CCSD(T)-corrected RPA+rSE//r2SCAN+rVV10 run on AlCl3 on amorphous SiO2 with 4.1 Si-CH3 groups/nm², associative (non-dissociative) adsorption at 0.69 nm⁻² (remark: not checked against measurements; one small patch, and a learned potential made the glass; counts from the monomer, though the vapour can be largely dimers) finished: E_ads (negative for stable adsorption) = -1.26 eV